DFT results

crystal	symmetry	case	theory	result
Sr₂ZnNAs	P2₁/m, no. 11	-	DD-PBE0	computed energy band gap 1.30 eV
(101̄0) Hf₆ZnSn₂ surface	P6̄2m, no. 189	6.6 Å film	HISS	electron work function 3.95 eV
Sr₂CuO₃	Immm, no. 71	Br atom occupying an O lattice site (next to 1 Cu), 1 in 15	DFT-r2SCAN	N(E) within ~0.4 eV of EF 0.173 states/eV per atom
Ba₂Ir₃O₉	I23, no. 197	N atom occupying an O lattice site (site 1 of 2), 1 in 18	BLYP	N(E) within ~0.4 eV of EF 0.560 states/eV per atom
(100) Ag₃Cu surface	P4/nmm, no. 129	5.7 Å film	DFT-PBEsol	electron work function 4.38 eV
Hf3Co4Ge2Si2	Immm	-	DFT-r2SCAN	N(E) within ~0.4 eV of EF 0.586 states/eV per atom
pyrite-type SiN₂	-	-	DFT-r2SCAN	cell volume per atom 7.3 Å³ per atom
MnO	R-3m	neutral O vacancy, under -3.6% of biaxial strain in the (0001) plane, 28-atom cell	DFT-PBEsol	total spin moment ms of the cell 0.000 Bohr magnetons; maximum local spin moment 3.926 Bohr magnetons
Ni₇Si	Fm3̄m, no. 225	neutral missing Si atom, 32-atom cell	DFT-PBEsol	N(E) within ~0.4 eV of EF 1.309 states/eV per atom; degree of spin polarisation around EF -39.71 %; maximum local spin moment 0.522 Bohr magnetons
NbS	P3m1, no. 156	Sn atom occupying a Nb lattice site, 1 in 18	PBEsol+DMFT	largest paramagnetic-state d-shell local moment at long times 0.154 Bohr magnetons; largest instantaneous d-electron local moment 1.729 Bohr magnetons
BaMgAuGa2	Imm2	-	r²SCAN+SOC	formation enthalpy -0.57 eV/atom
ZrSnSe₄	C2/m, no. 12	ultrathin sheet, 2 layers	DFT (LDA)	electron work function 6.10 eV
Ti₂NbSn	Ama2, no. 40	-	PET-OMat-S (machine-learned potential)	isotropic shear modulus μ (Hill approximation) 24.18 GPa; isotropic Young's modulus in the Voigt–Reuss–Hill (VRH) scheme 67.93 GPa; ν_VRH 0.405; polycrystalline longitudinal sound velocity 4.664 km s⁻¹; shear sound speed (polycrystalline) 1.866 km s⁻¹; elastic Debye temperature θD 238.5 K
Mg₂Sc₃Ni₃	P6₃/mcm, no. 193	-	DFT (LDA)	N(E) within ~0.4 eV of EF 0.810 states/eV per atom
(112̄0) BaSr₂Cu surface	R3̄m, no. 166	10.9 Å film	DFT-PBEsol	surface energy 0.50 J m-2
WMoRu5Co	Amm2	Pd substituting for Co, 1 in 4	BLYP	N(E) within ~0.4 eV of EF 0.865 states/eV per atom